Computed values

| Crystal | Symmetry | Case | Method | Remark | Result |
|---|---|---|---|---|---|
| TiMo3Se3Te5 | P1, triclinic | S(Se) center (next to 1 Mo and 2 Ti), 1 in 6 | rVV10 | doubtful: it relaxed to a cell whose proportions differ from the given one's by over 8% | DOS near EF (about ±0.4 eV) 0.500 states/eV per atom |
| Ca2AgIn | - | (100)-oriented slab, about 10 Å thick ({110} on the underlying cubic axes), with Sr for the outermost Ca | PBEsol | - | nearest-neighbor distance averaged over all atoms 3.126 Å; separation of the outermost nuclei along the surface normal 8.780 Å; distance from a substituent to the closest unsubstituted atom of the slab 3.284 Å |
| MgHg2SeTe2 | Cm, monoclinic | (010)-oriented surface, 6.8 Å film | PBEsol+D3 | - | ionization potential (IP) 5.30 eV |
| Ti4GaGeN2 | P-6m2 | (11-20) surface, 4.5 Å film | r2SCAN | - | surface energy σ 2.08 J/m2 |
| HfWSi | Pnma, orthorhombic | Ir(W) center, 1 in 8 | HISS | - | DOS near EF (about ±0.4 eV) 0.326 states/eV per atom |
| CsAgZrF6 | P312 | neutral F interstitial, 27-atom cell, from the pure elements | LDA | doubtful: it includes the strain energy of another functional's geometry | energy of formation -1.43 eV |
| LaRu2Sb2 | - | (101)-oriented slab, about 8 Å thick (on the ordered crystal's own axes) | MS0 | - | DOS near EF (about ±0.2 eV) 0.791 states/eV per atom |
| Ge2C | I-4m2, tetragonal | - | LAK | doubtful: the average over energy may be far from the value at the Fermi level itself, and can even change the other way | DOS near EF (about ±0.4 eV) 0.030 states/eV per atom |
| La4N2O | R-3m, rhombohedral | - | vdW-DF-cx | doubtful: it includes the strain energy of another functional's geometry | formation energy per atom -1.87 eV atom⁻¹ |
| Sc5PdGa4 | P4/mmm | (110) surface, 7.0 Å film | BEEF-vdW | doubtful: it includes the strain energy of another functional's geometry | surface energy σ 1.25 J/m2 |
| Na2ZnSiSe4 | I-4 | (100) surface, 13.3 Å film | PBEsol | - | nearest-neighbor distance averaged over all atoms 2.442 Å; film thickness t from the outermost nuclear positions 12.60 Å; minimum interatomic distance 2.212 Å |
| La3Rh2In3 | C2/m, monoclinic | - | r2SCAN | - | theoretical band-gap energy 0.00 eV |